First-principles data

Calculations on the band of the Ge-S stretch of SH bonded to Ge (mixed with the Ge-S stretch of S bonded to Ge and Si; 2 modes per cell) at the reacting site after the step S-H* + SiMe3(NMe2) → S-SiMe3* + HNMe2 on Ge(100)-(2×1), with one SH and one H on each dimer, and every SH on the same side of the row (1.3 nm² cell) with DFT-PBEsol (remark: not checked against measurements; the product may have lower forms; rough, from few k-points) yield a sum of the two in-plane components of the infrared intensity per cell of 24 km/mol.
Calculations on the band of the rock of CH3 bonded to N (the highest in wavenumber of 4 such; one mode per cell) at the reacting site after the step SiMe3(NMe2) → SiMe3* + NMe2* on pristine Cu(100) (cell area 1.0 nm²) with rev-vdW-DF2 (remark: not checked against measurements; the product may have lower forms) yield an I<sub>IR</sub> per cell (E ⊥ surface) of 1.3 km/mol.
With r2SCAN+rVV10, we obtain for the band of the Hf-O stretch of OH bonded to Hf (mixed with the bend of OH bonded to Hf; the 3rd highest in wavenumber of 3 such; 2 modes per cell) at the reacting site before the step Hf-O-H* + InMe3 → Hf-O-InMe2* + CH4 (earlier: HfCl4 binds at O-H and loses Cl as HCl, then H2O replaces the grafted group's Cl with OH, releasing HCl (three times)) on hydroxylated α-cristobalite SiO<sub>2</sub>(101) (single silanols, 4.9 OH/nm²) (cell area 1.6 nm²) (remark: not checked against measurements) an I<sub>IR</sub> per cell (E ⊥ surface) of 14 km/mol.
Calculations on the band of the antisymmetric Hf-O stretch of O bonded to two Hf (one mode per cell) at the reacting site before the step O-HfCl3* + H2O → O-HfCl2(OH)* + HCl (earlier: HfCl4 binds at O-H and loses Cl as HCl) on amorphous HfO<sub>2</sub> with a surface OH density of 6.7 nm⁻² (cell area 1.2 nm²) with DFT-PBEsol (remark: not checked against measurements; one small patch, and a learned potential made the glass) yield an I<sub>IR</sub> per cell (E ⊥ surface) of 27 km/mol.